Computed values

| formula | space group | case | functional | remark | largest single-site spin moment (m$_{max}$) [μ_B] |
|---|---|---|---|---|---|
| IrMn | P4/mmm | uniaxial strain ∥ [110]: +1.5% | LDA | doubtful | 0.782 |
| Ca$_{3}$MnGe$_{2}$O$_{8}$ | C2/c | - | r2SCAN | - | 4.550 |